Computed values

Q: What does scalar-relativistic LDA give for a single gas-phase pair of neutral S and Pb atoms (lowest state found, E(AB) − E(A) − E(B)) (remark: not checked against measurements; lacks spin-orbit coupling, which matters here)?
A: The E_int at R = 1 Å is 151.0 eV, the E_int at R = 1.1 Å is 97.61 eV, the E_int at R = 1.2 Å is 63.43 eV, the E_int at R = 1.3 Å is 40.66 eV, the E_int at R = 1.4 Å is 25.12 eV and the E_int at R = 1.5 Å is 14.42 eV.

Task: estimate the RPBE ΔSCF on r2SCAN+rVV10 geometries result for a C atom (in CH3Cl2Si; bonded to 3 H and Si) of reacted SiMeCl3 (split into CH3Cl2Si (on Ir) and Cl (on Ir)) on bare Ir(111) (coverage 0.98 per nm²) (remark: its lab check passed, but had no case like this; other products may be lower).
Answer: Fermi-referenced C 1s XPS binding energy calibrated to a single measured peak 283.64 eV

Q: What does GGA-PBEsol give for a single Cu adatom at a B step (with a triangular microfacet), with Zn in every second site of its edge, of Cu(111) (remark: the same calculation in r2SCAN+rVV10 missed its lab check on barriers; the added element's arrangement is assumed)?
A: The hop barrier on the terrace at the top of the step is 0.057 eV, the Ea for hopping along the step foot is 0.383 eV, the energy barrier for an adatom at the upper step edge to hop down to the lower terrace is 0.602 eV, the excess energy of the hop-down transition state over the terrace-hop transition state is 0.531 eV, the step-descent barrier by exchange, from the upper step edge is 0.136 eV and the saddle-point energy for step descent by exchange relative to the terrace-diffusion saddle point is 0.064 eV.

Q: What does LDA give for polar orthorhombic (Pca21) HfO2 with In on 12.5% of the cation sites and Ta on 12.5% of the cation sites (stress-free, one quasi-random Hf24In4Ta4O64 cell, single domain, axis 1 the long one and 3 along the polarization as counted from fluorite) (remark: not checked against measurements)?
A: The piezoelectric tensor component e33 is -1.58 C m⁻², the piezoelectric tensor component e31 is -1.77 C m⁻², the piezoelectric tensor component e32 is -1.37 C m⁻², the piezoelectric tensor component e15 is -0.23 C m⁻² and the piezoelectric tensor component e24 is 0.68 C m⁻².

Task: estimate the r2SCAN+rVV10 result for an isolated Si atom on TiN(111) capped with a complete layer of O on the lattice sites of the next N layer (remark: not checked against measurements; an idealized termination).
Answer: E_ads (vs. isolated atom, negative = bound) -3.874 eV

Q: What does r2SCAN+rVV10 give for a lone Ru atom on free-standing graphene with a single C vacancy, strained by +4% biaxially (activated state for permeation through the membrane) (remark: the spin state depends on the k-mesh)?
A: The μ_Ru (Hirshfeld) is 0.91 Bohr magnetons and the spin moment of the whole cell (N↑ − N↓) is 1.01 Bohr magnetons.

Q: What does rev-vdW-DF2 give for the reaction P2* → 2 P* on Si-terminated CoSi₂(111) (remark: this method missed its lab check; the saddle has no imaginary mode on a rigid slab)?
A: The activation energy from the adsorbed reactant is 0.38 eV.

Task: estimate the LAK on r2SCAN geometries result for an O atom (bonded to 1 In and 3 Zn at 1.97 to 2.09 Å) in non-crystalline InGaZnO₄ (quenched sample no. 1, free of defects) (remark: such values missed their lab check; a learned potential made the glass; the sign means little, as η is near 1).
Answer: C_Q(¹⁷O) 2.01 MHz

Q: What does HSE06-D3(BJ)//r2SCAN+rVV10 give for the etch step (*O)2Si(OH)2 + HCOOH(g) → (*O)Si(OCHO)(OH)2 + *OH (HCOOH breaking the Si-O back bond; once the site has reacted with 1 H2O) on amorphous SiO2 with 4.1 OH per nm² (at the Si that starts bonded to O at 1.61, O at 1.63, O at 1.63 and O at 1.63 Å, whose 1.63 Å bond breaks, 1.45 nm² cell) (remark: r2SCAN+rVV10 missed its lab check on barriers; one patch of a glass that a learned potential made; one site of one small amorphous model; the surface is metastable, as it has a lower form)?
A: The ΔE‡ relative to the adsorbed reactants is 1.49 eV, the TS energy relative to isolated reactants is 0.62 eV and the activation energy of the reverse reaction is 0.61 eV.

Q: What does HSE06 on r2SCAN geometries give for an O atom (bonded to 1 In and 2 Ga; 2.62 Å from the defect) at interstitial H (charge -1; as H on metal; nearest metals Ga at 1.7 Å, Ga at 1.8 Å, In at 2.7 Å, Zn at 3.0 Å and Ga at 3.3 Å) in amorphous In-Ga-Zn-O (In:Ga:Zn = 2:1:2) (remark: such values missed their lab check; a learned potential made the glass; usually not the lowest form at this charge)?
A: The C_Q(¹⁷O) is 4.66 MHz.

Q: What does ωB97M-V//ωB97X-D3(BJ) give for the gas-phase electron-impact dissociative ionization InH(OH₂) + e⁻ → H₂O⁺ + InH + 2e⁻ (remark: not checked against measurements)?
A: The thermochemical threshold at 0 K is 12.74 eV.

Task: estimate the HSE06 on r2SCAN+rVV10 geometries result for 4H hexagonal BaSnO3 (stress-free, space group P31c) (remark: not checked against measurements; the 4H hexagonal cell's phonons weren't tested).
Answer: computed band gap 3.75 eV

Task: estimate the DD-RSH-CAM result for In replacing Hf in ferroelectric orthorhombic HfO₂ (remark: this method missed its lab check).
Answer: trap level Et − Ev (+1/-1) 1.55 eV and trap depth Ec − Et (+1/-1) 5.55 eV

Task: estimate the HSE06 on r2SCAN+rVV10 geometries result for 2H-WSe₂:Ta (P63/mmc, 12.5% W-site substitution, [Ta] = 2.0×10²¹ cm⁻³) (bulk layered structure, periodically repeated neutral impurities, r2SCAN+rVV10 lattice of the pure host, spin-orbit coupling not included) (remark: this method missed its lab check).
Answer: optical effective mass of the undoped host at the same hole concentration in the rigid-band approximation 0.838 m_e and unscreened plasmon energy of the undoped host at matched hole density in the rigid-band approximation (RBA) 1.82 eV

Q: What does r2SCAN-D4//ωB97X-D3(BJ) give for the gas-phase ion-pair formation e⁻ + nPrNH2 → nPr⁺ (rearranged) + NH2⁻ + e⁻ (parent molecule: propylamine) (remark: not checked against measurements)?
A: The thermochemical threshold at 0 K is 9.97 eV.

Task: estimate the ωB97M-V//ωB97X-D3(BJ) result for gaseous MoO2(OiPr) (name: isopropoxodioxomolybdenum).
Answer: E(cation//cation) − E(cation//neutral) -0.34 eV and ΔE for anion relaxation from the neutral equilibrium structure -0.21 eV

Task: estimate the r²SCAN result for a pair made of a H interstitial and B replacing Ge in zinc blende SiGe (ordered alloy, ground-state structure in each charge state) (remark: not checked against measurements).
Answer: relaxation volume of the defect with charge 0 -9.8 Å3, slope of the defect formation energy versus biaxial strain in the (001) plane (tensile positive) for charge state 0 67 meV/%, minimum ∂E_form/∂ε over orientations, uniaxial tension along [110] with lateral relaxation, charge state 0 11 meV/% and strain derivative of the defect formation energy for uniaxial stress along [110] (tensile strain positive), charge state 0, maximum over defect orientations 54 meV/%

Task: estimate the LAK on r2SCAN geometries result for a Zn atom (bonded to 4 O; 1.75 Å from the defect) at an O vacancy (charge +2; the missing O was bonded to 1 In, 1 Ga and 2 Zn; nearest metals Zn at 1.7 Å, In at 2.3 Å, Ga at 2.5 Å, Zn at 3.1 Å and Zn at 3.3 Å) in amorphous In-Ga-Zn-O (In:Ga:Zn = 1:1:2) (remark: such values missed their lab check; a learned potential made the glass; includes a lasting rearrangement of the glass; the sign means little, as η is near 1).
Answer: C_Q(⁶⁷Zn) -19.1 MHz

Q: What does HSE give for Zn-on-Hf substitutional defect near the amorphous HfO₂/amorphous In₃GaZn₂O₈ heterointerface (at a depth of 5.8 Å in amorphous HfO₂ from interface 2, 6-fold coordinated by O) (remark: one site in one model; this method missed its lab check)?
A: The defect effective U parameter centered on charge state -1 is -0.25 eV.

Task: estimate the PBEsol on r2SCAN geometries result for Ag substituting for Ta in amorphous Ru₅₀Ta₅₀ (unweighted average over sites) (remark: not checked against measurements; a learned potential made the glass; only 2 sites gave a value).
Answer: site-substitution energy against elemental bulk Ag and Ta 1.34 eV

Task: estimate the r2SCAN+rVV10 result for Hf₀.₂₅Zr₀.₇₅O₂ with the monoclinic P21/c crystal structure (zero pressure, one Zr₂₄Hf₈O₆₄ SQS).
Answer: smallest of the three pseudocubic lattice parameters 5.118 angstrom, bpc (apc ≤ bpc ≤ cpc) 5.220 angstrom and longest pseudocubic lattice constant 5.282 angstrom

Task: estimate the r2SCAN with half a core hole result for an O atom (neighbours Ga at 1.81 Å (which has 4 O), Zn at 1.92 Å (4 O), In at 2.11 Å (5 O); 2.8 Å from the defect) at an O vacancy (charge 0; the missing O was bonded to 2 In, 1 Ga and 1 Zn; nearest metals Ga at 1.8 Å, In at 2.1 Å, In at 2.1 Å, Zn at 2.5 Å and Ga at 3.5 Å) in amorphous In-Ga-Zn oxide (In:Ga:Zn = 5:1:3) (remark: such values missed their lab check; a learned potential made the glass).
Answer: O K-edge XAS onset shift vs. the same atom in the defect-free structure -0.87 eV and E_centroid(with defect) − E_centroid(without defect) for the same atom's O K-edge absorption 0.07 eV

Q: What does PBEsol on r2SCAN geometries give for an extra Cu atom in amorphous WO3 (Fermi level at mid-gap) (remark: not checked against measurements; a learned potential made the glass)?
A: The thermodynamically stable charge state is 2 e.

Task: estimate the scalar-relativistic r2SCAN result for an isolated pair of neutral N and Ge atoms (lowest electronic state found, the interaction energy over the bare nuclei's repulsion) (remark: not checked against measurements).
Answer: screening function χ at an internuclear separation of 0.9 Å 0.0151, screening function χ at an internuclear separation of 1 Å 0.00954, screening function χ at an internuclear separation of 1.1 Å 0.00545, screening function χ at an internuclear separation of 1.2 Å 0.00255, screening function χ at an internuclear separation of 1.3 Å 0.000592 and screening function χ at an internuclear separation of 1.4 Å -0.000670

Task: estimate the CCSD(T)//ωB97X-D3(BJ) result for the reaction GaH₂(NH₃)(g) → GaH₂(g) + NH₃(g) (remark: not checked against measurements).
Answer: 0 K bond dissociation energy 0.70 eV

Task: estimate the r2SCAN+rVV10 with HSE06 band edges result for a N interstitial in 2H-WSe₂ (remark: a lower state may be missing).
Answer: trap level Et − Ev (0/-1) 0.67 eV and trap depth Ec − Et (0/-1) 0.83 eV

Task: estimate the ωB97M-V//ωB97X-D3(BJ) result for the InHBr⁺ + Br dissociation pathway of isolated InHBr₂⁺ (remark: not checked against measurements).
Answer: reaction energy for dissociation at 0 K 0.74 eV

Task: estimate the ωB97M-V//ωB97X-D3(BJ) result for gaseous Mo(C6H6)⁻ (doublet, anion of: (benzene)molybdenum).
Answer: quartet–doublet electronic energy gap (EQ − ED) 0.35 eV

Q: What does a collision-limit estimate on PBE0-D3(BJ) give for the gas-phase reaction Zr(NMe2)3(StBu) → Zr(NMe2)3 + StBu (remark: not checked against measurements)?
A: The log10(k∞,max/s⁻¹) at 200 °C is -21.4, the log10(k∞,max/s⁻¹) at 300 °C is -14.2 and the log10(k∞,max/s⁻¹) at 400 °C is -9.1.

Task: estimate the LAK + Boltzmann transport with a constant relaxation time result for tetragonal AgPt₅P (P4/mmm) (structure optimized with r2SCAN) (remark: the same calculation in r2SCAN missed its lab check on Hall coefficients for a constant mean free path; the lattice has imaginary phonons at 295 K in one or more functionals; the mean Hall coefficient's sign depends on the scattering that is assumed).
Answer: normal Hall coefficient at 295 K (low field along a, negative for n-type conduction) -0.991 ×10⁻¹⁰ m³/C, low-field ordinary RH (295 K, H ∥ c) -1.12 ×10⁻¹⁰ m³/C and ordinary Hall effect (OHE) coefficient averaged over orientations at 295 K (weak field, negative for electrons) -1.03 ×10⁻¹⁰ m³/C

Q: What does ωB97M-V/SMD//B3LYP-D4 give for hydrolysis of the Si–O bond in the SiO₂ cluster model Si(OSiH₃)₃-OSiH₃ by H2O in aqueous solution (model with 3 extra explicit waters, reacting associatively in pure water) (remark: this method missed its lab check; the change with temperature is unreliable)?
A: The Gibbs free energy of activation ΔG‡ at 80 °C for the greatest climb from the reactants or any previously reached minimum is 100.9 kJ/mol, the log10 k (Eyring, per bond, k in s⁻¹, 80 °C, pure water) is -2.1, the Gibbs free energy of activation ΔG‡ at 160 °C for the greatest climb from the reactants or any previously reached minimum is 118.1 kJ/mol and the log10 k (Eyring, per bond, k in s⁻¹, 160 °C, pure water) is -1.3.

Task: estimate the HSE06 on r2SCAN+rVV10 geometries result for polar orthorhombic Hf₀.₅Zr₀.₅O₂ (space group 29) with cation-site Mg at 3.12% and compensating O vacancies on 1.56% of the O sublattice (on a (111) polar-phase template at -1% epitaxial strain, in its own energetically favored orientation, one Zr₁₆Hf₁₅MgO₆₃ quasirandom configuration) (remark: not checked against measurements).
Answer: highest occupied state relative to that of the polar Pca2_1 film (anion alignment) 0.00 eV and ΔEC relative to the polar Pca21 film (aligned at the anions) 0.00 eV